{"formula": "Ba2Ca2SiGeSe8", "sg": "Pm", "xc": "HSE06", "remark": "without LO-TO splitting", "maximum zone-center phonon frequency (no LO-TO splitting) [1/cm]": 455}
{"formula": "Ba2ZnAl", "sg": "P4/mmm", "xc": "r2SCAN", "density [g/cc]": 4.319, "avg. NN distance rNN [Å]": 3.579, "lattice parameter along the a axis [Å]": 5.887, "c lattice constant [Å]": 4.071, "mean distance between the aluminum site and the 8 closest atoms [Å]": 3.579}
{"formula": "orthorhombic manganese cadmium oxide (MnCd3O4)", "sg": "Pmmm, no. 47", "xc": "HSE06", "remark": "not the ground state", "net magnetization [Bohr magnetons per atom]": 0.62}
{"formula": "Cu2GeTe3", "sg": "Imm2", "case": "-2.25% uniaxial strain along [001]", "xc": "r2SCAN+SOC", "N(E) within ~0.2 eV of EF [states/eV per atom]": 0.151, "strain-induced change in total energy [meV/atom]": 1.615, "uniaxial stress (tension positive) [GPa]": -0.870}
{"formula": "orthorhombic intermetallic NbAl5", "sg": "Amm2, no. 38", "xc": "PET-OMAD-S (machine-learned potential)", "bulk elastic modulus [GPa]": 102}
{"formula": "VAlO2", "sg": "R-3m", "xc": "HSE06", "remark": "doubtful: a missing or small moment may come from starting with too little spin, or none", "theoretical energy band gap [eV]": 0.00}
{"formula": "rhombohedral zirconium nitride (Zr3N2)", "sg": "R-3m, no. 166", "case": "at 1.5 gigapascals", "xc": "vdW-DF-cx", "remark": "doubtful: the average over energy may be far from the value at the Fermi level itself, and can even change the other way", "N(E) within ~0.2 eV of EF [states/eV per atom]": 0.517}
{"formula": "tetragonal intermetallic Ta4RhAu3", "sg": "I4/mmm, no. 139", "xc": "rev-vdW-DF2", "remark": "doubtful: it includes the strain energy of another functional's geometry", "enthalpy of mixing ΔH_mix from the P4/mmm end members TaRh and TaAu [meV/atom]": -6.054}